DFT results

formula & space group & case & method & remark & result \\
\hline
LaW2AsO9 & C2/c & F on O's site & the study of a defect in HSE06 (on r²SCAN's structures) & - & dopant donor level below the CBM (HSE06) 1.64 eV; acceptor transition level of the defect above the valence band maximum (HSE06) 3.44 eV; deepest defect transition level measured from the nearer of the VBM and CBM (HSE06) 1.64 eV \\
Ti2Hg2N & P-3m1 & - & r²SCAN & - & ΔH_f -0.9 eV atom⁻¹ \\
Pt2SbTe3 & P-1, No. 2 & - & r²SCAN & - & volume per atom 25 Å³/atom \\
orthorhombic dibarium silicate & Pnma, No. 62 & - & G₀W₀@r²SCAN & - & calculated fundamental band gap from G₀W₀ 7.48 eV \\
diaspore (AlO(OH)) & Pnma & - & r²SCAN+rVV10 & - & magnetization M 0.0 Bohr magnetons per atom \\
WPtAg & P4/nmm, No. 129 & NM calculation & r²SCAN & - & ΔH_f -0.1 eV atom⁻¹ \\
Mg3TeO6 & Ia-3 & - & HSE06 & - & calculated band-gap energy 4.2 eV \\
CuCd2MnS4 & I-42m & - & r²SCAN & - & shear modulus G 12 GPa; elastic modulus 33 GPa \\
NaSbTe2 & R-3m & - & r²SCAN+rVV10 & - & volume per atom 31 Å³/atom \\
Sc7PbB12Bi & P3m1, No. 156 & - & r²SCAN+rVV10 & - & ⟨γ⟩_Wulff 0.73 J m-2; percentage of total facet area from the dominant form in the equilibrium morphology 79 %; flatness of the equilibrium crystal shape 7.69; elongation of the equilibrium crystal shape 1; formation energy of a 5-nanometer particle -0.666 eV atom⁻¹ \\
CrSb2O6 & P-3, No. 147 & - & r²SCAN+U & - & volume per atom 12 Å³/atom \\
FeCo5Si2 & P4/mmm, No. 123 & H interstitial defect & r²SCAN & - & ΔM_tot of the cell on adding one H atom -0.39 μB \\
tetragonal bismuthyl iodide & - & - & r²SCAN & - & electronic part of the relative permittivity at the r²SCAN level 6.98 \\
Rb2Sn2O3 & R-3m & - & r²SCAN+rVV10 & - & magnetization M 0.0 Bohr magnetons per atom \\
LiGaMo4O8 & F-43m & - & r²SCAN+U & - & ⟨γ⟩_Wulff 1.26 J m-2; flatness of the equilibrium crystal shape 1; elongation of the equilibrium crystal shape 1; formation energy of a 5-nanometer particle -1.876 eV atom⁻¹ \\
Rh4CuIn5 & P4/m, No. 83 & - & r²SCAN+rVV10 & - & volume per atom 16 Å³/atom \\
ScTi2Tc4 & R-3m, No. 166 & (01-15) surface plane & r²SCAN & - & specific surface energy 2.7 J m-2 \\
Cu2MgGeSe4 & I-4, No. 82 & - & r²SCAN & - & volume per atom 23 Å³/atom \\
B2SO6 & P2_1/c, No. 14 & - & r²SCAN & - & shear modulus G 21 GPa; elastic modulus 51 GPa \\
Ho3Ga8 & Immm, No. 71 & (110) surface plane & r²SCAN & - & WF 4.0 eV \\
SrTcO3 & Pnma & - & HSE06 & - & ΔH_f -2.3 eV atom⁻¹ \\
NaCl-type protactinium mononitride & - & - & r²SCAN & - & volume per atom 15 Å³/atom \\
ThSiC2 & P2_1/c, No. 14 & - & HSE06 & - & calculated direct gap E_g^dir 1.88 eV; calculated E_gap with SO coupling 1.51 eV \\
Ru10Ir17 & F-43m, No. 216 & - & PBEsol & - & ΔH_f 0.0 eV atom⁻¹ \\
La3SbTe3 & P2_13, No. 198 & - & PBEsol & - & volume per atom 31 Å³/atom \\
Y3S4 & I4/mmm & (100) surface & r²SCAN & - & specific surface energy 0.6 J m-2 \\
HoCoGe2 & Cmcm, No. 63 & - & r²SCAN & - & theoretical density 8.88 g/cc; energy above the convex hull of competing phases 16 meV/atom; DOS(E_F) 0.41 per eV per atom \\
BiGaO3 & R-3 & - & vdW-DF3-opt2 & - & volume per atom 14 Å³/atom \\
mercury(II) metavanadate & Pbca, No. 61 & (001) surface plane & r²SCAN+rVV10 & - & specific surface energy 0.6 J m-2 \\
Ni6IrZn3Ga2 & P1 & (02-1) surface, no spin & r²SCAN & - & specific surface energy 1.7 J m-2 \\
Ti2PTe2 & R-3m, No. 166 & - & r²SCAN+rVV10 & - & magnetization M 0.0 Bohr magnetons per atom \\
Co3CuGa4 & R3, No. 146 & (10-11) surface plane & r²SCAN & on the CoGa side of (10−11), next to Co & r²SCAN barrier height ΔE‡ for dissociating adsorbed H2 0.15 eV; r2SCAN dissociative adsorption energy of H2 (adjacent fragments) -0.44 eV; E_TS for H2 dissociation in r2SCAN -0.40 eV \\